TaSi₂(10-10)/Cu₂SiSe₃(010) junction; r2SCAN+rVV10 (remark: this method failed a lab check: work of separation); work of separation: 1.76 J/m^2
V(110)/CaO(110); r2SCAN+rVV10 (remark: this method failed a lab check: a work of adhesion's change between two substrates); work of separation: 2.47 J/m^2; W_ad (capped at 2γ_metal): 2.47 J/m^2; θ_c: 99 degrees
Ag(001)/GaN(10−10); r2SCAN+rVV10 (remark: this method failed its lab check); work of separation: 1.40 J/m^2; W_ad (capped at 2γ_metal): 1.40 J/m^2; θ_c: 85 degrees
Mo(110)/Gd₂O₃(110) junction; r2SCAN+rVV10 (remark: this method failed a lab check: work of separation); work of separation: 1.50 J/m^2
Ni₂Si(101)/As₂S₃(010) junction; r2SCAN+rVV10 (remark: this method failed a lab check: work of separation); work of separation: 1.26 J/m^2
P-6m2 WC(11-20) on Pnna BiTaO4(010); r2SCAN+rVV10 (remark: this method failed a lab check: work of separation); work of separation: 2.09 J/m^2
ZrMo₂(110)/SnTe(110) junction; r2SCAN+rVV10 (remark: this method failed a lab check: work of separation); work of separation: 2.78 J/m^2
PtGe(001)/Hf₃AlN(001) junction; r2SCAN+rVV10; work of separation: 3.31 J/m^2; minimum atom–atom distance between film and substrate: 2.43 angstrom; contact potential difference Φ(PtGe) − Φ(Hf₃AlN): 0.73 eV
Rh(100)/SnO(001) junction; r2SCAN+rVV10 (remark: this method failed a lab check: work of separation); work of separation: 2.70 J/m^2
Imma Zn2SnO4(101) [spinel (111)] on R-3m MgCN2(01-12); r2SCAN+rVV10; work of separation: 1.14 J/m^2; minimum atom–atom distance between film and substrate: 1.96 angstrom; interfacial dipole shift: -0.17 eV
RuO₂(101)/hexagonal CdSe(10-10) junction; r2SCAN+rVV10 (remark: this method failed a lab check: work of separation); work of separation: 0.75 J/m^2
Ni(001)/LiF(110); r2SCAN+rVV10 (remark: this method failed a lab check: a work of adhesion's change between two substrates); work of separation: 0.74 J/m^2; W_ad (capped at 2γ_metal): 0.74 J/m^2; θ_c: 138 degrees
Sc(0001)/LaInO₃(001); r2SCAN+rVV10 (remark: the interface didn't stay intact; this method failed its lab check); work of separation: 4.32 J/m^2; W_ad (capped at 2γ_metal): 3.00 J/m^2; θ_c: 0 degrees
Nb₃Au(110)/CoSn₂(101) junction; r2SCAN+rVV10; work of separation: 3.19 J/m^2; minimum atom–atom distance between film and substrate: 2.52 angstrom; contact potential difference Φ(Nb₃Au) − Φ(CoSn₂): -0.28 eV
Fm-3m Li2S(110) on Pnma GdScO3(001); r2SCAN+rVV10; work of separation: 1.39 J/m^2; minimum atom–atom distance between film and substrate: 1.92 angstrom
NiAl(110)/SrS₂(100) junction; r2SCAN+rVV10 (remark: this method failed a lab check: work of separation); work of separation: 1.54 J/m^2
P-4m2 Ga2AsP(112) [zincblende (110)] on I4mm BaSrTi2O6(100) [perovskite (110)]; r2SCAN+rVV10; work of separation: 1.17 J/m^2; minimum atom–atom distance between film and substrate: 1.96 angstrom; interfacial dipole shift: 1.58 eV
TaSb₂(001)/CuS₂(110) junction; r2SCAN+rVV10; work of separation: 3.25 J/m^2; minimum atom–atom distance between film and substrate: 2.38 angstrom; contact potential difference Φ(TaSb₂) − Φ(CuS₂): -1.64 eV
Dy₂O₃(110)/NaMgF₃(001) junction; r2SCAN+rVV10; work of separation: 1.12 J/m^2; minimum atom–atom distance between film and substrate: 2.07 angstrom; interfacial dipole shift: -1.04 eV
ScNiBi(110)/Ga₂AsP(112) [zincblende (110)] junction; r2SCAN+rVV10; work of separation: 1.36 J/m^2; minimum atom–atom distance between film and substrate: 2.33 angstrom; interfacial dipole shift: -0.71 eV
Ag(111)/TiO₂(101) (I4₁/amd) junction; r2SCAN+rVV10 (remark: this method failed a lab check: work of separation); work of separation: 0.70 J/m^2
Pnma Bi2S3(100) on I4mm BaSrTi2O6(100) [perovskite (110)]; r2SCAN+rVV10; work of separation: 0.11 J/m^2; minimum atom–atom distance between film and substrate: 1.62 angstrom; interfacial dipole shift: 0.30 eV
Cu₂GeTe₃(121)/FeP₂(001) junction; r2SCAN+rVV10 (remark: this method failed a lab check: work of separation); work of separation: 1.57 J/m^2
TeO₂(101)/AlN(10-10) junction; r2SCAN+rVV10; work of separation: 1.80 J/m^2; minimum atom–atom distance between film and substrate: 1.81 angstrom; interfacial dipole shift: -0.80 eV
Y₂O₃(110)/InGaSb₂(112) [zincblende (110)] junction; r2SCAN+rVV10; work of separation: 0.52 J/m^2; minimum atom–atom distance between film and substrate: 2.12 angstrom; interfacial dipole shift: -1.02 eV
F-43m GaN(110) on F-43m BP(110); r2SCAN+rVV10; work of separation: 4.09 J/m^2; d_min across the interface: 1.58 angstrom; potential step due to the interface dipole: -1.39 eV
FeNi(001)/triclinic HfZrO₄(001) [baddeleyite (001)] junction; r2SCAN+rVV10 (remark: this method failed a lab check: work of separation); work of separation: 1.97 J/m^2
R-3 MgPSe3(0001) on R-3c LaAlO3(0001); r2SCAN+rVV10; work of separation: 0.30 J/m^2; minimum atom–atom distance between film and substrate: 3.13 angstrom; interfacial dipole shift: 0.01 eV
F-43m CdS(110) on P63/mmc BN(0001); r2SCAN+rVV10; work of separation: 0.24 J/m^2; minimum atom–atom distance between film and substrate: 3.34 angstrom; interfacial dipole shift: 0.31 eV
I-42d AgGaTe2(110) on I41/amd ZrSiO4(110); r2SCAN+rVV10; work of separation: 0.40 J/m^2; minimum atom–atom distance between film and substrate: 1.99 angstrom; interfacial dipole shift: 0.11 eV
I4/mmm HfH2(112) on R-3c Al2O3(0001); r2SCAN+rVV10 (remark: this method failed a lab check: work of separation); work of separation: 1.61 J/m^2
Be(0001)/CuAlSe₂(110) junction; r2SCAN+rVV10 (remark: this method failed a lab check: work of separation); work of separation: 0.83 J/m^2